Computed values

* monoclinic ScHf6N (space group C2/c), dilute Sr dopant: r²SCAN enthalpy of solution of Sr 2.64 eV, enthalpy of solution of Sr at saturation 2.64 eV, Sr-induced volume change per dopant atom 9.8 Å^3
* θ-tantalum nitride (space group P-6m2), dilute Sr dopant: r²SCAN enthalpy of solution of Sr 3.79 eV, enthalpy of solution of Sr at saturation 5.44 eV, Sr-induced volume change per dopant atom 8.6 Å^3